Simulation summary

With HSE06, we obtain for a Si atom (bonded to 1 F at 1.60 Å and 3 Si at 2.34 to 2.36 Å; bonded to the added F; 0.8 Å into the Si from the interface) at a Si dangling bond (backed by three Si, a centre of the Pb family) with added F (charge 0; 0.1 Å into the Si from the interface) in a stack of (110)Si/SiO2 structure (remark: one small model of the interface) a q_IAO(Si) in the ground state of 0.54 e.
Calculations on a Si atom (bonded to 4 Si at 2.31 to 2.35 Å; 2.8 Å from the defect's centre; 5.1 Å into the Si from the interface) at interstitial H (charge +1; 5.4 Å into the Si from the interface) in a stack of (001)Si/Si4O5N2 structure with HSE06 (remark: one small model of the interface) yield a q_IAO(Si) in the ground state of 0.00 e.